Calculated properties

compound, functional, result
pseudomorphic V on Re(0001), r²SCAN+rVV10, "lower principal epitaxial strain with respect to its own bcc (110) (positive = tensile) -7.5 %; algebraically larger principal epitaxial strain, with the film's own bcc (110) as the unstrained reference (tensile positive) 13.3 %; coherency strain relative to fcc (111) with the same volume per atom (tensile positive) 3.8 %"
pseudomorphic titanium on tantalum (110), r²SCAN+rVV10, lower principal misfit strain (positive if stretched) (against its own hcp (0001)) -8.1 %; higher principal misfit strain (positive if stretched) (against its own hcp (0001)) 12.5 %; coherency strain relative to bcc (110) with the same volume per atom (tensile positive) 1.3 %